Simulation summary

Q: What does DFT (r2SCAN) give for HfFe4Al8 (I4/mmm, No. 139) (under an applied pressure of 7.5 GPa) (remark: doubtful)?
A: The V/N is 13.3 Å^3/atom.